We ran DFT-r2SCAN on He in an interstitial site at the coherent twin boundary with (111) twin plane in Rh (space group Fm-3m) (remark: not checked against measurements) and found that its minimum segregation energy over the fault sites (E_seg < 0 when bound) is -0.179 eV.

When F replacing O at the I2 fault, (0001) plane, in ZnO (space group P6_3mc) (q = +1) is calculated with PBEsol on r2SCAN geometries (remark: not checked against measurements), the dopant segregation energy at the site closest to the fault plane, taken from the side of the polar fault with the lower dopant energy, negative values meaning segregation is favored is 0.070 eV and the dopant segregation energy at the most favorable site near the fault, taken from the side of the polar fault with the lower dopant energy, negative values meaning segregation is favored is 0.008 eV.

We ran HSE06 on r2SCAN geometries on Sc_Ga at the ISF on the (111) plane in GaSb (space group F-43m) (q = 0) (remark: not checked against measurements) and found that its ΔE_seg (site adjacent to the fault plane, nearest position, negative = segregation favored) is -0.104 eV.

When S_N at the ISF on the (111) plane in GaN (space group F-43m) (q = +1) is calculated with PBEsol on r2SCAN geometries (remark: not checked against measurements), the dopant segregation energy at the site closest to the fault plane, taken from the side of the polar fault with the lower dopant energy, negative values meaning segregation is favored is 0.147 eV and the dopant segregation energy at the most favorable site near the fault, taken from the side of the polar fault with the lower dopant energy, negative values meaning segregation is favored is -0.020 eV.

We ran HSE06 on r2SCAN geometries (VASP) on Si on Ga's site at the coherent twin boundary on (111) in GaAs (space group F-43m) (a rotation twin, charge +1) (remark: not checked against measurements; uncertain by about 0.005 eV from the potential step across the fault) and found that its dopant segregation energy at the site closest to the fault plane, taken from the side of the polar fault with the lower dopant energy, negative values meaning segregation is favored is 0.006 eV and its dopant segregation energy at the most favorable site near the fault, taken from the side of the polar fault with the lower dopant energy, negative values meaning segregation is favored is -0.016 eV.

We ran PBEsol on rescaled r2SCAN geometries (VASP) on As_Ru at the ISF on the (111) plane in Ru (space group Fm-3m) (remark: not checked against measurements; the reference site may not be converged) and found that its ΔE_seg (site adjacent to the fault plane, nearest position, negative = segregation favored) is 0.499 eV and its segregation energy at the lowest-energy site near the fault (negative = bound) is -0.033 eV.

We ran r2SCAN (VASP) on the Sb vacancy at the intrinsic stacking fault on (111) in InSb (space group F-43m) (charge +1) (remark: not checked against measurements; the reference site may not be converged; uncertain by about 0.005 eV from the potential step across the fault) and found that its dopant segregation energy at the site closest to the fault plane, taken from the side of the polar fault with the lower dopant energy, negative values meaning segregation is favored is -0.049 eV.

When Ag substituting for Mo at the unstable stacking fault for 1/2[1-11] slip on (110) in Mo (space group Im-3m) is calculated with PBEsol on r2SCAN geometries (remark: not checked against measurements), the ΔE_seg (site adjacent to the fault plane, nearest position, negative = segregation favored) is -0.822 eV.

We ran PBEsol on r2SCAN geometries on Pt on W's site at the stacking fault on (110) in WSi2 (space group I4/mmm) (with a shift of 1/4[1-11]) (remark: not checked against measurements) and found that its ΔE_seg (site adjacent to the fault plane, nearest position, negative = segregation favored) is 0.329 eV and its segregation energy at the lowest-energy site near the fault (negative = bound) is -0.328 eV.

We ran r2SCAN (VASP) on Se substituting for P at the (111) coherent twin boundary in GaP (space group F-43m) (rotational twin, defect charge q = +1) (remark: not checked against measurements; uncertain by about 0.005 eV from the potential step across the fault) and found that its dopant segregation energy at the site closest to the fault plane, taken from the side of the polar fault with the lower dopant energy, negative values meaning segregation is favored is -0.026 eV.

We ran RPBE on r2SCAN geometries on As substituting for W at the unstable stacking fault for 1/2[11-1] slip on (112) in W (space group Im-3m) (remark: not checked against measurements) and found that its ΔE_seg (site adjacent to the fault plane, nearest position, negative = segregation favored) is -1.478 eV.

When substitutional As on the C site at the (6,2) double Shockley stacking fault on the (0001) plane in SiC (space group P6_3mc) (4H polytype, Zhdanov notation read towards the Si face, charge state +1) is calculated with r2SCAN (VASP) (remark: not checked against measurements; uncertain by about 0.01 eV from the potential step across the fault), the energy change on moving the guest from a bulk cubic site on its lower-energy side of the polar fault to the site nearest the fault plane (negative if bound) is 0.179 eV and the energy change on moving the guest from a bulk cubic site on its lower-energy side of the polar fault to the lowest-energy site near the fault (negative if bound) is 0.008 eV.

We ran r2SCAN+rVV10 on rescaled rev-vdW-DF2 geometries on Cu in place of one Si atom 0.6 Å below the Ni-terminated δ-Ni2Si(100) surface (axes b < a < c) (remark: the same calculation in rev-vdW-DF2 missed its lab check on pure metals) and found that its seg. energy (ref. like site at depth 3.5 Å, negative favors this site) is 0.41 eV.

We ran r2SCAN (VASP) on Sb substituting for Si at the (111) coherent twin boundary in Si (space group Fd-3m) (charge state 0, with its electron or hole retained, as under heavy doping) (remark: not checked against measurements) and found that its ΔE_seg (site adjacent to the fault plane, nearest position, negative = segregation favored) is -0.049 eV.

We ran PBEsol on rescaled r2SCAN geometries (VASP) on Sn_Al at the ISF on the (111) plane in Al (space group Fm-3m) (remark: not checked against measurements) and found that its ΔE_seg (site adjacent to the fault plane, nearest position, negative = segregation favored) is -0.086 eV.

We ran DFT-r2SCAN on Cr_Ir at the ISF on the (111) plane in Ir (space group Fm-3m) (remark: not checked against measurements) and found that its ΔE_seg (site adjacent to the fault plane, nearest position, negative = segregation favored) is -0.153 eV.

We ran HSE06 on r2SCAN geometries (VASP) on interstitial palladium at an extrinsic stacking fault (ESF) on the (111) plane of Ge (space group Fd-3m) (q = 0) (remark: not checked against measurements) and found that its E_seg at the lowest-energy site in or beside the fault (negative means bound) is -0.087 eV.

We ran PBEsol on r2SCAN geometries on B_Al at the (0001) I1 stacking fault in AlN (space group P6_3mc) (q = 0) (remark: not checked against measurements) and found that its ΔE_seg (site adjacent to the fault plane, nearest position, negative = segregation favored) is 0.067 eV and its segregation energy at the lowest-energy site near the fault (negative = bound) is -0.003 eV.

When Ca_In at the ISF on the (111) plane in InAs (space group F-43m) (q = -1) is calculated with PBEsol on rescaled r2SCAN geometries (VASP) (remark: not checked against measurements; uncertain by about 0.005 eV from the potential step across the fault), the dopant segregation energy at the site closest to the fault plane, taken from the side of the polar fault with the lower dopant energy, negative values meaning segregation is favored is -0.073 eV.

We ran rev-vdW-DF2 on Mg in place of one Si atom in the top plane of the Si-terminated IrSi(011) surface (axes b < a < c) (remark: this method missed its lab check on pure metals; reference state: a whole plane shifted sideways, so it may depend on the slab's size) and found that its seg. energy (ref. like site at depth 4.5 Å, negative favors this site) is -1.23 eV.

We ran BEEF-vdW on rescaled rev-vdW-DF2 geometries on Ge in place of one Co atom 0.1 Å below the Co/Si-terminated CoSi(100) surface (remark: the same calculation in rev-vdW-DF2 missed its lab check on pure metals) and found that its seg. energy (ref. like site at depth 4.3 Å, negative favors this site) is -3.13 eV.

We ran PBEsol on r2SCAN geometries on interstitial helium atom at an I₂-type stacking fault on (0001) in Hf (space group P6_3/mmc) (remark: not checked against measurements) and found that its minimum segregation energy over the fault sites (E_seg < 0 when bound) is -0.304 eV.

We ran PBEsol on r2SCAN geometries on substitutional Nb on the Al site at the [001](110) unstable stacking fault in RuAl (space group Pm-3m) (remark: not checked against measurements; the reference site may not be converged; the straight path's top, though a path that relaxes sideways is lower) and found that its ΔE_seg (site adjacent to the fault plane, nearest position, negative = segregation favored) is 0.677 eV and its segregation energy at the lowest-energy site near the fault (negative = bound) is -0.001 eV.

When Zr substituting for Al at the (111) coherent twin boundary in Al3Sc (space group Pm-3m) is calculated with RPBE on r2SCAN geometries (remark: not checked against measurements), the ΔE_seg (site adjacent to the fault plane, nearest position, negative = segregation favored) is 0.039 eV and the segregation energy at the lowest-energy site near the fault (negative = bound) is -0.070 eV.